## MoSb2O8 (P21)
DFT (r2SCAN) results
modulus of rigidity: 78 GPa
E-modulus: 187 GPa

## tetragonal TiNbAl (I4mm)
DFT (PBEsol) results
theoretical density: 5.62 g cm⁻³
energy above the convex hull of competing phases: 146 meV atom⁻¹
density of states at the Fermi level: 1.27 per eV per atom

## rhombohedral lead zirconium oxide (R-3)
DFT (r2SCAN) results
bulk modulus K: 36 GPa
lab value: PbZrO3 (orthorhombic (I), Pbam): bulk modulus = 154 GPa (Birch-Murnaghan fit with K' fixed at 4, high-pressure X-ray diffraction)

## Ac3MnSi5 (Fdd2)
DFT (r2SCAN) results
average volume per atom: 24 Å^3/atom

## monoclinic Ti₂Co₂AlSi (P2₁/m)
DFT (r2SCAN) results
bulk modulus K: 140 GPa

## LiAlO2 (Pna21)
GW (G0W0 from r2SCAN) results
calculated band gap Eg: 8.6 eV

## ZrNb2N3 (P63/mmc)
DFT (r2SCAN) results
theoretical density: 7.91 g cm⁻³
energy above the convex hull of competing phases: 96 meV atom⁻¹
E_coh per atom: 6.93 eV/atom
density of states at the Fermi level: 0.42 per eV per atom

## monoclinic CsLiBa₂TiNb₂O₁₀ (C2/m)
DFT (r2SCAN) results
modulus of rigidity: 42 GPa
E-modulus: 104 GPa

## orthorhombic Zn₂AlSbSe₂ (Imm2)
DFT (r2SCAN) results
modulus of rigidity: 30 GPa
E-modulus: 77 GPa

## orthorhombic Ti₂RuAl (112) surface (Pmma)
DFT (PBEsol) results
surface energy σ: 2.0 J/m^2

## cubic Sc₇ZrN₈ (Fm-3m)
DFT (r2SCAN) results
theoretical density: 4.70 g cm⁻³
energy above the convex hull of competing phases: -3 meV atom⁻¹
E_coh per atom: 6.69 eV/atom
density of states at the Fermi level: 0.11 per eV per atom

## rhombohedral NaLiTlMgSbSe₄ (R3m)
r2SCAN+rVV10 results
total magnetic moment per atom: 0.0 μB/atom

## hexagonal K₂Zn₃Sb₃ (P6₃/mcm)
r2SCAN+rVV10 results
average volume per atom: 34 Å^3/atom

## SnS (P63mc)
G0W0 from r2SCAN (with r2SCAN's spin-orbit coupling added) results
calculated minimum direct band gap (G0W0+SOC): 1.77 eV
calculated difference between the direct and fundamental band gaps (G0W0+SOC): 1.08 eV

## tetragonal BeAl₂Si₂O₈ (I4₁/acd)
DFT (r2SCAN) results
average volume per atom: 9 Å^3/atom

## tetragonal Hf₂ZrC₂N (P4/nmm)
DFT (r2SCAN) results
formation energy: -1.4 eV/atom

## L21 MgNi₂Sn (110) surface
RPBE results
DFT-RPBE adsorption energy E_ads of C: 2.34 eV
DFT-RPBE adsorption energy E_ads of O: -0.31 eV
RPBE adsorption energy of C relative to that of O: 2.66 eV

## monoclinic RbMo₂O₄ (P2₁/m)
DFT (r2SCAN) results
elongation of the equilibrium crystal shape: 1.05
flatness of the crystal's equilibrium form: 3.03
area fraction of the dominant facet family in the Wulff shape: 58 %
area-weighted mean surface energy from the Wulff construction: 0.69 J/m^2
nanoparticle formation energy (size 5 nm): -1.958 eV/atom
sphericity of the Wulff shape: 0.75

## spinel CdSc₂S₄
hybrid DFT (HSE06) results
calculated direct band gap: 1.96 eV
calculated band gap in the presence of spin-orbit coupling: 1.93 eV
lab value: band gap = 2.3 eV (spinel)

## monoclinic Cr₄ZrN₅ (C2/m)
DFT (r2SCAN) results
bulk modulus K: 245 GPa

## tetragonal BaInGeF (P4/nmm)
r2SCAN+rVV10 results
bulk modulus K: 48 GPa

## monoclinic SrLaTiN₃ (C2/c)
hybrid DFT (HSE06) results
calculated direct band gap: 2.93 eV
calculated band gap in the presence of spin-orbit coupling: 2.89 eV

## tetragonal Ca₃SnTe₄ (100) surface (I4/mmm)
r2SCAN+rVV10 results
ionisation energy: 4.2 eV

## monoclinic Y₄NiS₃ (121) surface (P2/c), spin-unpolarized
DFT (r2SCAN) results
surface energy σ: 0.8 J/m^2